DFT results

Within PBEsol on HSE06 geometries, a niobium atom occupying a zirconium lattice site complexed with a vacant oxygen site in monoclinic zirconium oxide [P21/c, No. 14] (charge +2, spin 1/2, on the O site with 3 Zr at a mean 2.09 Å, about C1 symmetry) is found to have a total spin population on the Nb atoms of 0.58 electrons, a total spin population on the O atoms of 0.27 electrons and a total spin population on the Zr atoms of 0.15 electrons.